DFT results

compound & case & method & remark & nitrogen 1s electron binding energy below the Fermi level after calibration against a single experimental peak [eV] \\
\hline
clean (111) surface of rhodium & N atom (in C8H24N4Ta; bonded to 2 C and Ta; N-C 1.44 to 1.46 Å, N-Ta 2.04 Å) of reacted Ta(NMe2)5 (split into C8H24N4Ta (on Rh) and C2H6N (on Rh)), adsorbed at an areal density of 1.01/nm² & RPBE ΔSCF on r²SCAN+rVV10 geometries & its lab check passed, but had no case like this; other products may be lower & 397.93 \\